Simulation summary

With rev-vdW-DF2, we obtain for an ordered monolayer of the alcohol C4H10O (R-OH → RO* + ½ H2, R = butyl) on (111) face of bare aluminum (remark: this kind of calculation missed its lab check) a most stable coverage by energy per molecule (among 3.63, 4.15 and 4.84) of 3.63 molecules/nm².

Calculations on an ordered monolayer of the silanetriol C4H12O3Si (O-H* + R-Si(OH)3 → O-Si(OH)2R* + H2O, R = butyl) on hydroxylated monoclinic-phase ZrO2 (-111), bridging OH density 4.5 per nm² with optB88-vdW on rev-vdW-DF2 geometries (remark: this kind of calculation missed its lab check; the silanes aren't cross-linked; at one density or more, includes a rearrangement of the surface; at one density or more, protons moved, so the layer isn't quite the equation's product) yield a most favorable packing density by energy per molecule (2.25 or 4.51) of 2.25 molecules/nm².

With rev-vdW-DF2, we obtain for an ordered monolayer of the thiol C10H5F17S (R-SH → RS* + ½ H2, R = 1H,1H,2H,2H-perfluorodecyl) on unmodified NiAl (110) surface (remark: this kind of calculation missed its lab check) a most stable coverage by energy per molecule (among 2.47, 2.89 and 3.46) of 3.46 molecules/nm².

With rev-vdW-DF2, we obtain for an ordered monolayer of the sulfonic acid C4H10O3S (R-SO3H → RSO3* + H*, R = butyl, H* on a surface anion) on bare tetragonal SrTiO3(001), SrO-ended (remark: this kind of calculation missed its lab check) a most stable coverage by energy per molecule (among 2.2, 3.3 and 4.95) of 2.20 molecules/nm².